Computed values

Formula	Symmetry	Case	Functional	Result
orthorhombic Sr$_{2}$CdSe$_{3}$	Immm, no. 71	-	MACE-MPA-0 (machine-learned potential)	energy of formation -1.51 eV/atom
B2 ruthenium aluminide	Pm$\bar{3}$m, no. 221	+1.5% (110) biaxial strain, out-of-plane dimension fixed	vdW-DF3-opt2	density of states within about 0.2 eV of the Fermi level 0.832 states/eV per atom; mean Fermi velocity 5.350 10⁵ m/s; energy relative to the unstrained cell 9.019 meV/atom; mean in-plane stress, positive in tension 6.928 GPa
tetragonal CdInAlSe$_{4}$	I$\bar{4}$, no. 82	-	r2SCAN	mean electron mass 0.18 m_e
Cr3Si-type Mo$_{3}$Al	-	-	LDA	volume 14.7 Å³/atom